| compound | space group | theory | remark | highest phonon wavenumber at q = 0 (without LO–TO splitting) [cm-1] |
|---|---|---|---|---|
| NiRu₂W | P4/mmm | r2SCAN | without LO-TO splitting | 235 |
| WVSiGe3 | Cm | PET-OMAD-S (machine-learned potential) | without LO-TO splitting | 343 |